{"compound": "unsupported (100) nanosheet comprising 6 cationic layers of orthorhombic Pca21-ZrO2", "system": "polar axis c, 1×2 cell, bare, doped with 1 Sr for Zr and 1 O vacancy per 51 Å² cell, dopants in the outermost cation layer", "method": "r2SCAN+rVV10", "remark": "this method missed its lab check; the doped film is only metastable with the dopants in the middle", "segregation energy from the film's middle (negative if favorable) [eV per Sr]": -1.948}
{"compound": "a free-standing (101) film of 6 cation layers cut from tetragonal (P42/nmc) Hf0.5Zr0.5O2", "system": "indexed on a 3.6 × 3.6 × 5.2 Å cell, Hf and Zr in alternate planes, bare, doped with 1 Sr for Hf and 1 O vacancy per 45 Å² cell, dopants in the outermost cation layer", "method": "PBEsol on r2SCAN+rVV10 geometries", "remark": "the same calculation in r2SCAN+rVV10 missed its lab check; the doped film is only metastable; the doped film is only metastable with the dopants in the middle", "segregation energy from the film's middle (negative if favorable) [eV per Sr]": -3.005}